Simulation summary

SCAN+rVV10 run on YNbSn (P4/nmm, tetragonal), Nb_Y×, 24-atom cell, from the pure elements (remark: doubtful: it includes the strain energy of another functional's geometry) finished: formation energy = 1.90 eV
DFT-PBEsol run on Ti₃W₅ (C2/m, monoclinic), Cᵢ×, 24-atom cell, Ti-rich finished: formation energy = -0.75 eV
AM05 run on PtNi₂CuAl₄ (Pmmm, orthorhombic), Al_Cu×, 32-atom cell, from the pure elements (remark: doubtful: it includes the strain energy of another functional's geometry) finished: formation energy = 0.81 eV
rVV10 run on Ge₂Bi₂STe₄ (R3m, rhombohedral), V_Ge× (next to 3 Te), 36-atom cell, from the pure elements finished: formation energy = 1.18 eV
hybrid DFT (HSE06) run on Sr₈Sb₅Te (I4̄, tetragonal), V_Sr× (site 1 of 2), 28-atom cell, from the pure elements (remark: doubtful: it includes the strain energy of another functional's geometry) finished: formation energy = 3.90 eV
PET-OMAD-S (machine-learned potential) run on MgSc₂Ru₄Al (P4/mmm, tetragonal), V_Mg×, 32-atom cell, from the pure elements finished: formation energy = 3.33 eV
optB88-vdW run on Pd₃Al (P4/mbm, tetragonal), V_Pd× (13-fold site), 32-atom cell, Pd-rich (remark: doubtful: it includes the strain energy of another functional's geometry) finished: formation energy = 1.26 eV
SCAN run on Sn₂Ge₃Si₇ (Pm, monoclinic), V_Si× (site 4 of 7), 24-atom cell, from the pure elements (remark: doubtful: it includes the strain energy of another functional's geometry) finished: formation energy = 2.46 eV
DFT (r2SCAN) run on CuCoNiS₄ (Imma, orthorhombic), Ni_S× (next to 1 Co, 1 Cu and 2 Ni), 28-atom cell, from the pure elements finished: formation energy = 2.35 eV
MACE-MPA-0 (machine-learned potential) run on YPt₆Ga (P4/mmm, tetragonal), V_Pt× (next to 8 Pt and 4 Y), 32-atom cell, from the pure elements finished: formation energy = 1.58 eV
PET-OMat-S (machine-learned potential) run on Cu2Sb2Se5, neutral Se-on-Cu antisite in a sheet, 36-atom cell, from the pure elements finished: formation energy = 0.58 eV
N12 run on YZnSbO (P4/nmm, tetragonal), V_Sb×, 32-atom cell, from the pure elements (remark: doubtful: it includes the strain energy of another functional's geometry) finished: formation energy = 1.56 eV
SevenNet-l3i5 (machine-learned potential) run on Ba₂Pt₃PdZn₄ (P4̄m2, tetragonal), V_Zn× (site 2 of 3), 30-atom cell, from the pure elements finished: formation energy = 1.18 eV
MACE-MPA-0 (machine-learned potential) run on La₅Si₂Sb (Fmmm, orthorhombic), V_Sb×, 32-atom cell, from the pure elements finished: formation energy = 3.47 eV
DFT (r2SCAN) run on La₃Pt₄Ge₂Si₂ (Immm, orthorhombic), Laᵢ×, 33-atom cell, from the pure elements finished: formation energy = 3.36 eV
DFT (r2SCAN) run on CaLa₂CoO₆ (R3̄, rhombohedral), V_La×, 30-atom cell, from the pure elements (remark: doubtful: the run may have ended in a false, metastable or unconverged electronic or spin state) finished: formation energy = 11.19 eV
r2SCAN+D3(BJ)-ATM run on Zr2CuP (Amm2), neutral Zr-on-Cu antisite, 28-atom cell, from the pure elements finished: formation energy = 2.19 eV
PET-MAD-S 1.6 (machine-learned potential) run on Ca₂Zn₃Ga₄Si (P4̄m2, tetragonal), Ga_Zn× (4-fold site), 30-atom cell, from the pure elements finished: formation energy = 0.04 eV
PET-OMAD-S (machine-learned potential) run on La2PTe (R-3m), neutral H interstitial, 28-atom cell, from the pure elements finished: formation energy = -0.73 eV
DFT-PBEsol run on ScPd₅In₂ (I4/mmm, tetragonal), Nᵢ×, 32-atom cell, from the pure elements finished: formation energy = 0.88 eV
DFT (r2SCAN) run on CaLaPt4 (F-43m), neutral Ca-on-La antisite, 24-atom cell, from the pure elements finished: formation energy = 0.60 eV
DFT-PBEsol run on NaBaGaF₆ (P312, trigonal), V_F×, 27-atom cell, from the pure elements finished: formation energy = 5.68 eV
hybrid DFT (HSE06) run on TiNiGe (P4/nmm), neutral Ti-on-Ni antisite, 24-atom cell, from the pure elements (remark: doubtful: it includes the strain energy of another functional's geometry) finished: formation energy = 0.81 eV
WC run on Zr3CuAl3Si2 (P31m), neutral Zr-on-Cu antisite, 54-atom cell, from the pure elements (remark: doubtful: it includes the strain energy of another functional's geometry) finished: formation energy = 3.18 eV